With optB88-vdW//rev-vdW-DF2, we obtain for CH<sub>3</sub>CH(CH<sub>3</sub>)OH* → CH<sub>3</sub>CH(CH<sub>2</sub>)OH* + H* on Ru(0001) precovered with 1.3 dmbd nm⁻² (1.59 nm² cell, dmbd: 2,3-dimethylbutadiene) (remark: the same calculation in rev-vdW-DF2 missed its lab check on clean surfaces' barriers) an activation barrier from the adsorbed reactant of 0.80 eV.
With rev-vdW-DF2, we obtain for the reaction NH3* → NH2* + H* on Ir(111) precovered with 7.8 Cl per nm² (1.03 nm² cell) (remark: this method missed its lab check on clean surfaces' barriers; the layer rearranges into a higher form than its reference, and a lower one may exist; the search may have missed a lower arrangement of the layer) an activation barrier from the adsorbed reactant of 2.00 eV, a reverse activation barrier from the separately adsorbed products of 0.56 eV, an energy of the transition state relative to the gas-phase reactant of 0.42 eV and an energy of the transition state less that on the clean surface, both relative to the gas of 0.40 eV.
With RPBE//rev-vdW-DF2, we obtain for the dissociation of adsorbed SiFN(CH<sub>3</sub>)<sub>2</sub> into adsorbed N(CH<sub>3</sub>)<sub>2</sub> and SiF on Ni/Si-terminated NiSi(010) (lattice parameters b < a < c) an activation barrier from the adsorbed reactant of 0.22 eV.
Calculations on the reaction Mo(CH2CHCH2)Cp(CO)2* → Mo(cyclo[CCHCHCHCH])(CH2CHCH2)(CO)2* + H* on Mo(321) precovered with 1.8 (Cp) per nm² (1.67 nm² cell) with r2SCAN+rVV10//rev-vdW-DF2 (remark: the same calculation in rev-vdW-DF2 missed its lab check on clean surfaces' barriers; an adsorbate's ring lies on the surface, and has nearly left its metal; it may split as it lands) yield an activation barrier from the adsorbed reactant of 0.98 eV.
Calculations on the reaction Ti(CH3CH(CH3)O)2* → Ti(CH3CH(CH3)O)* + CH3CH(CH3)O* on Si/Ti-terminated C54-TiSi2(131) (axes a < b < c) with rev-vdW-DF2 (remark: this method missed its lab check) yield an activation barrier from the adsorbed reactant of 1.59 eV.
Calculations on the ZrI<sub>2</sub>* → ZrI* + I* step on Al-terminated D0₂₃-ZrAl<sub>3</sub>(110) with r2SCAN+rVV10//rev-vdW-DF2 (remark: the same calculation in rev-vdW-DF2 missed its lab check) yield an activation barrier from the adsorbed reactant of 0.69 eV.
Calculations on the reaction Ni(EtCp)2* → Ni(cyclo[C(CHCH3)CHCHCHCH])(EtCp)* + H* on Al/Ni-terminated NiAl(110) precovered with 4.9 C2H5 per nm² (1.64 nm² cell) with optB88-vdW//rev-vdW-DF2 (remark: the same calculation in rev-vdW-DF2 missed its lab check on clean surfaces' barriers) yield an activation barrier from the adsorbed reactant of 0.84 eV, an energy of the transition state relative to the gas-phase reactant of -0.34 eV and an energy of the transition state less that on the clean surface, both relative to the gas of -0.16 eV.
Calculations on N<sub>2</sub>H<sub>4</sub>(ad) → 2 NH<sub>2</sub>(ad) on Rh(211) (CH<sub>2</sub>CHCH<sub>2</sub> precoverage: 2.8 nm⁻²) (1.07 nm² cell) with r2SCAN+rVV10//rev-vdW-DF2 (remark: the same calculation in rev-vdW-DF2 missed its lab check on clean surfaces' barriers; the slab's lower magnetic state isn't used) yield an activation barrier from the adsorbed reactant of 0.60 eV, a reverse activation barrier from the separately adsorbed products of 2.35 eV and an energy of the transition state less that on the clean surface, both relative to the gas of 0.60 eV.
With rev-vdW-DF2, we obtain for the reaction SiH3N(CH3)2* → N(CH3)2* + SiH3* on Co/Si-terminated CoSi(100) precovered with 3.4 N(CH3)2 per nm² (1.17 nm² cell) (remark: this method missed its lab check on clean surfaces' barriers; the layer rearranges into a higher form than its reference, and a lower one may exist; it may split as it lands; the barrier may be too high, as the path starts above the reactants' lowest state) an activation barrier from the adsorbed reactant of 1.45 eV.
Calculations on the reaction SiH3Cl* → SiH3* + Cl* on Si-terminated tetragonal MoSi2(112) precovered with 4.0 N(CH3)2 per nm² (1.24 nm² cell) with RPBE//rev-vdW-DF2 (remark: the barrier may be too low, as DFT didn't follow the whole path; the reactant is unbound in this method, so this means little) yield an activation barrier from the adsorbed reactant of 1.93 eV.
Calculations on CH<sub>3</sub>CCHCCH<sub>3</sub>* dissociation to CH<sub>3</sub>CCHCCH<sub>2</sub>* + H* on the CoSi<sub>2</sub>(110) surface exposing both Co and Si with RPBE//rev-vdW-DF2 yield an activation barrier from the adsorbed reactant of 1.26 eV.
Calculations on the reaction Hf(N(CH3)2)3Cp(NH)* → Hf(N(CH3)2)2Cp(NH)* + N(CH3)2* on Hf/N-terminated HfN(100) with r2SCAN+rVV10//rev-vdW-DF2 (remark: the same calculation in rev-vdW-DF2 missed its lab check) yield an activation barrier from the adsorbed reactant of 0.51 eV.